crystal, symmetry, case, theory, remark, result
tantalum nickel phosphide TaNiP, "Pnma, no. 62", -, HSE, -, calculated E_gap 0.0 eV
CrYO4F, "C2/m, no. 12", "Br atom occupying an O lattice site (site 1 of 3), 1 out of 16", GGA-PBEsol, -, substitution energy 2.4 eV
A15 AlNb3, -, "Pt atom occupying an Al lattice site, 12.5% Pt substitution", MS-B86bl, -, density of states within about 0.4 eV of the Fermi energy 1.136 states/eV per atom
BaAsF, Cmcm, "(001) surface, 6.5 Å film", HSE, doubtful: this k-mesh is coarse for a metal, ionization potential 3.4 eV
ZnBa2NAs, "P21/m, no. 11", -, PET-MAD-S 1.6 (machine-learned potential), without LO-TO splitting, highest optical phonon frequency at Γ 557 cm-1
silver copper tin telluride Ag2CuSnTe4, "I-42m, no. 121", "neutral H at an interstitial site, calculated in a cell of 32 atoms", LDA, -, density of states within about 0.4 eV of the Fermi energy 0.371 states/eV per atom
Ag2Sr2TeSBr2, "Imma, no. 74", -, TPSSh, -, calculated E_gap 1.5 eV
Cu4Hg2SiGeS4Se4, P1, -, MACE-MPA-0 (machine-learned potential), -, S-wave velocity of the polycrystalline material 1.940 km/s; Debye temperature from elastic constants 231.8 K
niobium gallium antimonide Nb5Ga2Sb, "I4/mcm, no. 140", "neutral antisite Nb on the Sb sublattice, pure-element reservoirs, 32-atom supercell", PET-OMat-S (machine-learned potential), -, formation energy 2.1 eV
Pd3AgCu2, P-3m1, -, r2SCAN+SOC, -, density of states within about 0.2 eV of the Fermi energy 0.451 states/eV per atom
Ge5Si, "C2/m, no. 12", -, GGA-PBEsol, -, heat of formation 0.0 eV atom⁻¹
rubidium potassium sodium antimonide RbKNaSb, "F-43m, no. 216", "(110) facet, 5.8 Å thin film", HSE, -, γ_surf 0.2 J/m²
barium iridium oxide Ba4IrO6, "R-3c, no. 167", "Cs atom occupying a Ba lattice site (8-fold site), 1 out of 16", GGA-PBEsol, -, net spin magnetisation per cell 4.997 Bohr magnetons; largest single-site spin moment (m_max) 0.585 Bohr magnetons
YPd5Sn intermetallic, "P4/mmm, no. 123", -, HSE, -, heat of formation -0.9 eV atom⁻¹
potassium sodium mercury arsenide K2Na2HgAs2, "R-3m, no. 166", "(11-20) facet, 13.3 Å thin film", GGA-PBEsol, -, CBM depth below vacuum 2.7 eV
scheelite-type BaMoO4, I41/a, "Ce substituting for Ba, 1 in 4", OFR2, -, net spin magnetisation per cell 2 Bohr magnetons; largest single-site spin moment (m_max) 0.995 Bohr magnetons
Sc4CP2, "Pbam, no. 55", "(010) facet, 15.5 Å thin film", HSE, -, density of states within about 0.2 eV of the Fermi energy 0.595 states/eV per atom
HgCdSSe, "Pmn21, no. 31", "(100) facet, 6.3 Å thin film", HSE, -, CBM depth below vacuum 4.0 eV
Fr6H2Br3F, Cm, -, r²SCAN, -, heat of formation -1.5 eV atom⁻¹
Cs5KBi2 intermetallic, "P-6m2, no. 187", "neutral K-site vacancy, pure-element reservoirs, 32-atom supercell", PET-OMAD-S (machine-learned potential), -, formation energy 0.8 eV
Mo4WS5Se5, "Cm, no. 8", -, r2SCAN+D3(BJ), -, mh* (harmonic average over directions) 0.805 m0
Cr, "Im-3m, no. 229", "substitutional Lu impurity, 1 out of 32", r2SCAN+SOC, -, substitution energy 2.8 eV
Ti3Ag3S8, R-3m, "neutral Ti-on-Ag antisite (4-fold site), 28-atom cell, from the pure elements", r2SCAN+D3(BJ)-ATM, -, formation energy -2.7 eV
scandium gold oxide Sc3AuO6, "P-1, no. 2", "(100) facet, 9.6 Å thin film", r2SCAN+D3(BJ), -, ionization potential 5.9 eV
niobium tin platinum sulfide NbSnPt2S8, "C2/m, no. 12", "neutral antisite Sn on the Pt sublattice, pure-element reservoirs, 24-atom supercell", optB88-vdW, "doubtful: the cells may differ in a second way, such as a distortion that only some of them made, so their differences needn't come from the stated change", formation energy 0.0 eV
Cs2Pt3Te4, Fmmm, -, SOGGA, -, mh* (harmonic average over directions) 0.876 m0
HgZnS2, R3m, "(11-20) surface, 7.9 Å film", GGA-PBEsol, -, ionization potential 5.9 eV
RbLi2YCl6, R-3, "neutral Li vacancy, 40-atom cell", r²SCAN, -, net spin magnetisation per cell 0.999 Bohr magnetons; largest single-site spin moment (m_max) 0.083 Bohr magnetons
cobalt silicide Co3Si, "Pmmn, no. 59", "(100) facet, 5.9 Å thin film", r²SCAN, -, net magnetic moment μ 1.2 μ_B/atom
Nb3Au2, I4/mmm, "As substituting for Au, 1 in 10", optB88-vdW, -, density of states within about 0.4 eV of the Fermi energy 0.625 states/eV per atom
barium nickel silicide BaNiSi, -, "thin film exposing the (001) face, roughly 8 angstroms thick, using the ordered phase's crystallographic axes, outermost silicon atoms replaced by gallium", HSE, -, workfunction 3.8 eV
TaNi3 intermetallic, "P63/mmc, no. 194", -, optB88-vdW, -, density of states within about 0.4 eV of the Fermi energy 0.517 states/eV per atom